Crystal & Theory & Shortest O–W bond length between adsorbate and surface [Å] & Longest W–C bond in the adsorbed species [Å] & Longest C–O bond in the adsorbed species [Å] \\
\hline
W(CO)$_{6}$/W(110) & rev-vdW-DF2 & 2.31 & 2.07 & 1.17 \\